DFT results

## bare α-quartz SiO2(0001), closed by siloxane bridges, N atom (in C2H6N; bonded to 2 C, and to Si of the surface) of the adsorbed product of the step SiMe3(NMe2) → SiMe3* + NMe2*, coverage 0.70 per nm²
PBEsol ΔSCF on r²SCAN+rVV10 geometries results
remark: its lab check passed, but had no case like this; the product may have lower forms
N 1s core-level binding energy (CLBE, from the surface's pre-adsorption vacuum level, aligned to one measured peak): 404.28 eV

## clean C54 TiSi2(001) surface, N atom (bonded to 2 C and Ta, and to Ti of the surface; one of 2 alike) of intact adsorbed Ta(NtBu)(NEt2)3, coverage 0.64 per nm²
PBEsol ΔSCF on r²SCAN+rVV10 geometries results
remark: its lab check passed, but had no case like this; the thin slab distorts; the surface is metastable, as it has a lower form; partly dissociated, with a bond stretched by over 18%; at best metastable, as a reacted form is lower; a bond of the surface opens
N 1s core-level binding energy (CLBE, Fermi-level reference, aligned to one measured peak): 398.32 eV

## W(110), with half a layer of O in threefold hollows (2×1), N atom (in C6H18N3Ti; bonded to 2 C and Ti; one of 2 alike) of the adsorbed product of the step Ti(NMe2)4 → Ti(NMe2)3* + NMe2*, coverage 0.88 per nm²
r²SCAN ΔSCF on r²SCAN+rVV10 geometries results
remark: its lab check passed, but had no case like this; the product may have lower forms
N 1s core-level binding energy (CLBE, Fermi-level reference, aligned to one measured peak): 397.82 eV

## bare CoSi2(111), ending in a Si-Co-Si trilayer, N atom (bonded to 2 N, and to Co of the surface) of intact adsorbed benzotriazole, coverage 0.91 per nm²
RPBE ΔSCF on r²SCAN+rVV10 geometries results
remark: its lab check passed, but had no case like this
N 1s core-level binding energy (CLBE, Fermi-level reference, aligned to one measured peak): 400.49 eV